Calculated properties

Crystal; Case; Functional; Result
reactant complex of the gas-phase oxidative addition Ru(PhEt) + HCl → RuH(PhEt)Cl; "triplet; PhEt: ethylbenzene"; ωB97X-D3(BJ) (ωB97X-V for some structures); molar entropy at 298 K and 1 bar referenced to the isolated reactants -117.6 J/(mol K)
product complex of the gas-phase protolysis Al(N(CH3)2)3 + CH3OH → Al(N(CH3)2)2(CH3O) + HN(CH3)2; S = 0; ωB97X-D3(BJ); "molar entropy at 298 K and 1 bar referenced to the isolated reactants -149.4 J/(mol K); total Hirshfeld charge of the reactant 1 fragment 0.15 e"
precursor complex in the gas-phase ligand metathesis of AlH(CH3)2 with BH3 giving AlH2(CH3) and BH2CH3; S = 0; ωB97X-D3(BJ); "molar entropy at 298 K and 1 bar referenced to the isolated reactants -151.9 J/(mol K); d(Al–B) of the additional bond between the reactants 2.18 angstrom; Mayer bond order of the additional Al–B bond between the two reactants 0.35; d(H–B) of the additional bond between the reactants 1.28 angstrom; Mayer bond order of the additional H–B bond between the two reactants 0.55; total Hirshfeld charge of the reactant 1 fragment 0.21 e"
precursor complex in the gas-phase ligand metathesis of IrF6 with Al(C2H5)3 giving Ir(C2H5)F5 and Al(C2H5)2F; S = 3/2; ωB97X-D3(BJ); "molar entropy at 298 K and 1 bar referenced to the isolated reactants -147.4 J/(mol K); d(F–Al) of the additional bond between the reactants 1.96 angstrom; Mayer bond order of the additional F–Al bond between the two reactants 0.43; total Hirshfeld charge of the reactant 1 fragment -0.22 e; sum of atomic spin populations over the first reactant 2.01"
the product complex of the gas-phase ligand exchange TaI5 + Zn(C2H5)2 → Ta(C2H5)I4 + Zn(C2H5)I; singlet; ωB97X-D3(BJ); "molar entropy at 298 K and 1 bar referenced to the isolated reactants -172.4 J/(mol K); d(Ta–H) of the additional bond between the reactants 2.48 angstrom; Mayer bond order of the additional Ta–H bond between the two reactants 0.12; I–Zn bond length for the shorter additional bond between the two reactants 2.69 angstrom; MBO(I–Zn) for the shorter additional inter-reactant bond 0.42; I···Zn separation in the longer of the additional bonds joining the reactants 2.71 angstrom"
reactant complex of the gas-phase ligand exchange Al(CH3CH(CH3)O)(CH3)2 + BH3 → AlH(CH3)2 + BH2OCH(CH3)2; S = 0; ωB97X-D3(BJ); "molar entropy at 298 K and 1 bar referenced to the isolated reactants -179.5 J/(mol K); d(Al–B) of the additional bond between the reactants 2.17 angstrom; Mayer bond order of the additional Al–B bond between the two reactants 0.34; d(C–B) of the additional bond between the reactants 1.70 angstrom; Mayer bond order of the additional C–B bond between the two reactants 0.82; total Hirshfeld charge of the reactant 1 fragment 0.22 e"
the reactant complex of the gas-phase abstraction ZnCl2 + CH3 → ZnCl + CH3Cl; doublet; ωB97X-D3(BJ); "molar entropy at 298 K and 1 bar referenced to the isolated reactants -89.8 J/(mol K); d(Zn–C) of the additional bond between the reactants 2.42 angstrom; Mayer bond order of the additional Zn–C bond between the two reactants 0.33; total Hirshfeld charge of the reactant 1 fragment -0.12 e; sum of atomic spin populations over the first reactant 0.21"
pre-reaction complex of the gas-phase protolysis MoF5 + HI → MoF4I + HF; spin-1/2 state; ωB97X-D3(BJ); "molar entropy at 298 K and 1 bar referenced to the isolated reactants -130.5 J/(mol K); total Hirshfeld charge of the reactant 1 fragment -0.26 e; sum of atomic spin populations over the first reactant 0.99"
the reactant complex of the gas-phase reaction MoOF4 + SiCl(OSiH3)3 → MoOClF3 + SiF(OSiH3)3; "singlet; second reactant: a molecular model of a chloride; surface modeled: silica"; ωB97X-D3(BJ); "molar entropy at 298 K and 1 bar referenced to the isolated reactants -207.5 J/(mol K); d(Mo–O) of the additional bond between the reactants 2.44 angstrom; Mayer bond order of the additional Mo–O bond between the two reactants 0.21; total Hirshfeld charge of the reactant 1 fragment -0.02 e"
an intermediate of the gas-phase ligand exchange IrCp(CO)2 + AlH3 → IrH(CO)2 + AlH2Cp; singlet, with both the old and the new bonds; ωB97X-D3(BJ); "molar entropy at 298 K and 1 bar referenced to the isolated reactants -145.8 J/(mol K); d(Ir–Al) of the additional bond between the reactants 2.62 angstrom; Mayer bond order of the additional Ir–Al bond between the two reactants 0.43; total Hirshfeld charge of the reactant 1 fragment 0.10 e"
complex of Co(SiHCl2)(CO)3 with CH3CHCH2 resulting from gas-phase silyl group transfer between Co(CH2CHCH2)(CO)3 and SiH2Cl2; S = 0; ωB97X-D3(BJ); "molar entropy at 298 K and 1 bar referenced to the isolated reactants -172.4 J/(mol K); d(C–Si) of the additional bond between the reactants 2.67 angstrom; Mayer bond order of the additional C–Si bond between the two reactants 0.12; total Hirshfeld charge of the reactant 1 fragment 0.05 e"
post-reactive complex in the gas-phase reaction of Co(CH2CHCH2)(CO)3 with HCOOH to give Co(HCOO)(CO)3 and CH3CHCH2; S = 0; ωB97X-D3(BJ); "molar entropy at 298 K and 1 bar referenced to the isolated reactants -163.6 J/(mol K); total Hirshfeld charge of the reactant 1 fragment 0.28 e"
reactant complex of the gas-phase ligand exchange Ir(acac)(CO)2 + AlI3 → IrI(CO)2 + Al(acac)I2; "singlet; acac: acetylacetonate"; ωB97X-D3(BJ); "molar entropy at 298 K and 1 bar referenced to the isolated reactants -177.5 J/(mol K); total Hirshfeld charge of the reactant 1 fragment 0.28 e"
precursor complex in the gas-phase ligand metathesis of MoO2Cl2 with AlH3 giving MoH(O)2Cl and AlH2Cl; S = 0; ωB97X-D3(BJ); "molar entropy at 298 K and 1 bar referenced to the isolated reactants -145.9 J/(mol K); d(Mo–Al) of the additional bond between the reactants 2.81 angstrom; Mayer bond order of the additional Mo–Al bond between the two reactants 0.26; d(O–Al) of the additional bond between the reactants 1.81 angstrom; Mayer bond order of the additional O–Al bond between the two reactants 0.75; total Hirshfeld charge of the reactant 1 fragment -0.07 e"
prereactive complex in the gas-phase abstraction reaction of AlH(CH3)2 with NH2 forming Al(CH3)2 and NH3; spin-1/2 state; ωB97X-D3(BJ); "molar entropy at 298 K and 1 bar referenced to the isolated reactants -152.0 J/(mol K); d(Al–N) of the additional bond between the reactants 1.87 angstrom; Mayer bond order of the additional Al–N bond between the two reactants 0.89; total Hirshfeld charge of the reactant 1 fragment 0.00 e; sum of atomic spin populations over the first reactant 0.50"
product complex of the gas-phase protolysis Al(CH3CH(CH3)O)(CH3)2 + HCOOH → Al(HCOO)(CH3)2 + CH3CH(CH3)OH; S = 0; ωB97X-D3(BJ); "molar entropy at 298 K and 1 bar referenced to the isolated reactants -195.2 J/(mol K); total Hirshfeld charge of the reactant 1 fragment 0.11 e"
reactant complex of the gas-phase reaction Al(CH3CH(CH3)O)(CH3)2 + Si(NH2)4 → Al(CH3CH(CH3)O)(CH3)(NH2) + Si(CH3)(NH2)3; "singlet; second reactant: a molecular model of an amino group; surface modeled: silicon nitride"; ωB97X-D3(BJ); "molar entropy at 298 K and 1 bar referenced to the isolated reactants -203.4 J/(mol K); total Hirshfeld charge of the reactant 1 fragment -0.25 e"
pre-reactive complex for the oxidative addition reaction RhCl(CO) + N2H4 → Rh(NH2)2Cl(CO) in the gas phase; in the S = 1 spin state; ωB97X-D3(BJ); "molar entropy at 298 K and 1 bar referenced to the isolated reactants -135.4 J/(mol K); total Hirshfeld charge of the reactant 1 fragment -0.16 e; sum of atomic spin populations over the first reactant 1.89"
product complex of the gas-phase ligand exchange Ru(Me-amd)2(CO)2 + AlH3 → RuH(Me-amd)(CO)2 + AlH2(Me-amd); "singlet; Me-amd: N,N'-dimethylacetamidinate"; ωB97X-D3(BJ); "molar entropy at 298 K and 1 bar referenced to the isolated reactants -199.9 J/(mol K); d(N–Al) of the additional bond between the reactants 1.89 angstrom; Mayer bond order of the additional N–Al bond between the two reactants 0.77; total Hirshfeld charge of the reactant 1 fragment 0.18 e"
product complex of the gas-phase ligand exchange Rh(hfac)(CO)2 + Al(CH3)3 → Rh(CH3)(CO)2 + Al(hfac)(CH3)2; "singlet; hfac: hexafluoroacetylacetonate"; ωB97X-D3(BJ); "molar entropy at 298 K and 1 bar referenced to the isolated reactants -193.6 J/(mol K); d(Rh–Al) of the additional bond between the reactants 2.36 angstrom; Mayer bond order of the additional Rh–Al bond between the two reactants 0.55; d(Rh–C) of the additional bond between the reactants 2.14 angstrom; Mayer bond order of the additional Rh–C bond between the two reactants 0.77; total Hirshfeld charge of the reactant 1 fragment 0.03 e"
product complex for the gas-phase ligand-exchange reaction Ir(CH2CHCH2)(CO)3 + BH3 → IrH(CO)3 + BH2CH2CHCH2; S = 0; ωB97X-D3(BJ); "molar entropy at 298 K and 1 bar referenced to the isolated reactants -150.4 J/(mol K); d(C–B) of the additional bond between the reactants 2.23 angstrom; Mayer bond order of the additional C–B bond between the two reactants 0.16; total Hirshfeld charge of the reactant 1 fragment 0.17 e"
reactant complex of the gas-phase reaction Si(CH3)2(N(CH3)2)2 + Si(O)(OSiH3)2 → Si(CH3)2(N(CH3)2)(OSi(OSiH3)2(N(CH3)2)); "singlet; second reactant: a molecular model of a silanone, which is an Si=O; surface modeled: silica"; ωB97X-D3(BJ); "molar entropy at 298 K and 1 bar referenced to the isolated reactants -228.7 J/(mol K); total Hirshfeld charge of the reactant 1 fragment 0.44 e"
reactant complex of the gas-phase ligand exchange SiH3N(CH3)2 + AlI3 → SiH3I + Al(N(CH3)2)I2; S = 0; ωB97X-D3(BJ); "molar entropy at 298 K and 1 bar referenced to the isolated reactants -189.1 J/(mol K); total Hirshfeld charge of the reactant 1 fragment 0.27 e"
the reactant complex of the gas-phase reaction Ru(EtCp)2 + C6H5OH → Ru(OC6H5)(EtCp) + EtCpH; "singlet; second reactant: a molecular model of a phenolic hydroxyl; surface modeled: an oxidised carbon mask, or a resist; EtCpH: 1-ethylcyclopentadiene"; ωB97X-D3(BJ); "molar entropy at 298 K and 1 bar referenced to the isolated reactants -169.9 J/(mol K); total Hirshfeld charge of the reactant 1 fragment 0.06 e"
reactant complex of the gas-phase reaction Hf(CH3O)3Cp + Si(NH2)4 → Hf(NHSi(NH2)3)(CH3O)3 + CpH; "singlet; second reactant: a molecular model of an amino group; surface modeled: silicon nitride"; ωB97X-D3(BJ); "molar entropy at 298 K and 1 bar referenced to the isolated reactants -195.2 J/(mol K); total Hirshfeld charge of the reactant 1 fragment -0.15 e"
the reactant complex of the gas-phase protolysis MoO2I2 + CH3OH → MoO2(CH3O)I + HI; singlet; ωB97X-D3(BJ); "molar entropy at 298 K and 1 bar referenced to the isolated reactants -152.6 J/(mol K); total Hirshfeld charge of the reactant 1 fragment -0.13 e"
reactant complex (RC) for the abstraction IrH(CO)4(g) + H(g) → Ir(CO)4(g) + H2(g); spin-1/2 state; ωB97X-D3(BJ); "molar entropy at 298 K and 1 bar referenced to the isolated reactants -51.2 J/(mol K); total Hirshfeld charge of the reactant 1 fragment 0.00 e; sum of atomic spin populations over the first reactant 0.01"
reactant complex of the gas-phase oxidative addition WCp2 + Si2H6 → W(SiH3)2Cp2; in the S = 1 spin state; ωB97X-D3(BJ); "molar entropy at 298 K and 1 bar referenced to the isolated reactants -137.0 J/(mol K); total Hirshfeld charge of the reactant 1 fragment 0.04 e; sum of atomic spin populations over the first reactant 1.96"
product complex of the gas-phase ligand exchange InCp + Al(CH3)3 → In(CH3) + Al(CH3)2Cp; S = 0; ωB97X-D3(BJ); "molar entropy at 298 K and 1 bar referenced to the isolated reactants -166.9 J/(mol K); d(In–C) of the additional bond between the reactants 2.61 angstrom; Mayer bond order of the additional In–C bond between the two reactants 0.32; total Hirshfeld charge of the reactant 1 fragment 0.17 e"
reactant complex of the gas-phase ligand exchange Rh(C2H4)2Cp + AlCl3 → Rh(C2H4)2Cl + AlCpCl2; S = 0; ωB97X-D3(BJ); "molar entropy at 298 K and 1 bar referenced to the isolated reactants -196.2 J/(mol K); d(Rh–Al) of the additional bond between the reactants 2.57 angstrom; Mayer bond order of the additional Rh–Al bond between the two reactants 0.39; total Hirshfeld charge of the reactant 1 fragment 0.48 e"
the reactant complex of the gas-phase ligand exchange MoH2Cp2 + AlCl3 → MoHCp2Cl + AlHCl2; singlet; ωB97X-D3(BJ); "molar entropy at 298 K and 1 bar referenced to the isolated reactants -168.7 J/(mol K); d(Mo–Al) of the additional bond between the reactants 2.76 angstrom; Mayer bond order of the additional Mo–Al bond between the two reactants 0.47; d(H–Al) of the additional bond between the reactants 2.01 angstrom; Mayer bond order of the additional H–Al bond between the two reactants 0.19; total Hirshfeld charge of the reactant 1 fragment 0.51 e"
intermediate of the gas-phase silylation WH2Cp2 + SiH4 → WH2(SiH3)Cp + CpH; multiplicity 1, with W–C (breaking) and W–Si (forming) as its only reacting bonds; ωB97X-D3(BJ); "molar entropy at 298 K and 1 bar referenced to the isolated reactants -129.4 J/(mol K); d(W–H) of the additional bond between the reactants 1.69 angstrom; Mayer bond order of the additional W–H bond between the two reactants 0.87; H–Si bond length for the shorter additional bond between the two reactants 2.00 angstrom; MBO(H–Si) for the shorter additional inter-reactant bond 0.23; H···Si separation in the longer of the additional bonds joining the reactants 2.10 angstrom"